r²SCAN+rVV10 gives Pd20Te7(01-12) (space group R-3) a surface energy γ of 1.1 J/m2.
r²SCANh gives Na7BiO6 (space group R3) a calculated direct band gap of 2.79 eV, a density of 4.10 g/cc and a decomposition energy (negative if stable) of 44 meV/atom.
r²SCAN predicts that Y3Zr2N4 (space group P-3m1) has a bulk modulus of 150 GPa.
Experiment gives BePo (F-43m) a density of 7.3 g/cm³ (sphalerite). HSE gives zinc-blende BePo (space group F-43m) a calculated direct band gap of 2.53 eV, a calculated E_g (with SOC) of 1.37 eV, a density of 7.25 g/cc and a decomposition energy (negative if stable) of -152 meV/atom.